Simulation summary

When the (110) surface of Mg3Pb4Se7 (C2/m) (8.0 Å film) is calculated with DFT (PBEsol), the ionization potential is 5.0 eV.
We ran mBEEF on a (100)-oriented surface of HOSeY (P2_1/m) (20.6 Å film) and found that its ionization potential is 5.6 eV.
When a (001)-oriented surface of cesium mercury fluoride (Cs2HgF4) (I4/mmm) (7.1 Å film) is calculated with r2SCAN meta-GGA, the ionization potential is 5.2 eV.
We ran HSE06 hybrid DFT on a (100)-oriented surface of yttrium molybdenum nitride (YMoN3) (Ama2) (3.7 Å film) and found that its ionization potential is 5.0 eV.
When a (10-10)-oriented surface of InSbTe2 (R-3m) (7.7 Å film) is calculated with HISS, the ionization potential is 4.7 eV.
When a (111)-oriented surface of intermetallic K2Pt (Fm-3m) (8.6 Å film) is calculated with DFT (PBEsol), the ionization potential is 2.9 eV.
When the (11-20) surface of KSrSb (P63/mmc) (11.5 Å film) is calculated with mTASK, the ionization potential is 2.3 eV.
We ran r2SCAN meta-GGA on a free-standing 2D crystal of Hf2S5SeSn and found that its ionization potential is 6.6 eV.